Computed values

the reaction HCOOH* → HCO* + OH* on Ru(0001) precovered with 1.3 (EtCp) per nm², 1.59 nm² cell by rev-vdW-DF2 (remark: not checked against measurements; an adsorbed state may be short-lived) → energy of reaction with all species adsorbed separately -0.64 eV
the reaction Ti(N(CH3)2)2(NH2)* → Ti(N(CH3)2)2(NH)* + H* on N/Ti-terminated TiN(100) by r²SCAN+rVV10//rev-vdW-DF2 (remark: this method puts whole depositions too far uphill) → energy of reaction with all species adsorbed separately 0.09 eV
a-SiO2 with an OH site density of 4.1 sites/nm², reaction triazole → C2H2N3* + H* (by N-H scission, opening one of the surface's Si-O bonds; triazole = 1,2,4-triazole), in-plane cell area 1.45 nm² by HSE06-D3(BJ)//r²SCAN+rVV10 (remark: not checked against measurements; one patch of a glass that a learned potential made; the slab has a lower form) → ΔE_rxn (separated reactants → adsorbed products) -0.07 eV
SiF2I_ads → SiFI_ads + F_ads on silicon-terminated TiSi2(111) with the C54 structure by optB88-vdW//rev-vdW-DF2 (remark: not checked against measurements) → energy of reaction with all species adsorbed separately 0.40 eV
dissociation of adsorbed CH3CH2I into adsorbed C2H5 and I on Rh(111) by rev-vdW-DF2 (remark: not checked against measurements) → energy of reaction with all species adsorbed separately -1.21 eV
amorphous Si3N4 with 4.3 NH2 and 4.3 NH per nm², reaction CF3C2H4SH → C3H4F3S* + H* (by S-H scission, opening one of the surface's Si-N bonds), 1.16 nm² cell by rev-vdW-DF2//r²SCAN+rVV10 (remark: not checked against measurements; its edge-sharing tetrahedra may be unusually reactive; one patch of a glass that a learned potential made; the slab has a lower form) → ΔE_rxn (separated reactants → adsorbed products) -0.50 eV
fluorosilicate glass (SiOF) with 7% F (modelled as Si36F8O68), reaction Si-F + H2 → Si-H + HF of one molecule with one Si-F bond, at one 1.58 Å bond picked as typical, with the attacked Si bonded to F at 1.58, O at 1.60, O at 1.61 and O at 1.61 Å, and the leaving F to 1 Si by r²SCAN on r²SCAN+rVV10 geometries (remark: the same calculation in r2SCAN+rVV10 missed its lab check on reaction energies; the glass is a bond-switching model) → energy change on reaction (starting from the free gas and the empty glass, by-product lost to the gas phase, negative if energetically favoured) 1.45 eV
the reaction SiCl3OC(CH3)(CHC(CH3)(O))* → acac* + SiCl3* on Si-terminated NiSi2(111), acac: acetylacetonate by optB88-vdW//rev-vdW-DF2 (remark: not checked against measurements; a lower, chelated state may have been missed) → energy of reaction with all species adsorbed separately -0.16 eV